Computed values

α-quartz SiO2(10-10) surface with 7.6 vicinal Si-OH groups per nm², etch step (*O)SiF3 + HF(g) + NH3(g) → *OH + NH3(g) + SiF4(g) (HF breaking the last Si-O back bond, with NH3 as the proton's relay; once the site has reacted with 2 HF), 1.31 nm² surface cell; transition-state theory on r2SCAN+rVV10 (remark: this method missed its lab check on barriers; a higher saddle may lie on the way; a proton is already shared or passed in the adsorbed state; the products lie above the transition state); log10(k/s⁻¹) for barrier crossing from the adsorbed state at 25 °C -9.9; log10(k/s⁻¹) for barrier crossing from the adsorbed state at 250 °C -0.2; log10(k/s⁻¹) for barrier crossing from the adsorbed state at 600 °C 5.0
otherwise H-terminated Si(001)-(2×1), reaction Sb(CH3)3(g) → Sb(CH3)2* + CH3* (dissociative adsorption) at neighbouring atoms of two dimers in one row (bare Si and bare Si), 2.36 nm² surface cell; transition-state theory on RPBE//r2SCAN+rVV10 (remark: r2SCAN+rVV10 missed its lab check on barriers); log10(k/s⁻¹) from the adsorbed state at 400 °C 2.6; log10(k/s⁻¹) from the adsorbed state at 600 °C 5.0; log10(k/s⁻¹) from the adsorbed state at 800 °C 6.4; log10(k/s⁻¹) from the adsorbed state at 1000 °C 7.4
β-Si3N4(0001) with 6.0 NH2 and 6.0 NH per nm², reaction N-H* + Ti(C5Me5)(OMe)3 → N-Ti(C5Me5)(OMe)2* + MeOH (first ligand exchange), 1.50 nm² cell; transition-state theory on rev-vdW-DF2//r2SCAN+rVV10 (remark: r2SCAN+rVV10 missed its lab check on barriers); log10(k/s⁻¹) from the adsorbed state at 100 °C -6.0; log10(k/s⁻¹) from the adsorbed state at 200 °C -2.3; log10(k/s⁻¹) from the adsorbed state at 300 °C 0.1; log10(k/s⁻¹) from the adsorbed state at 400 °C 1.8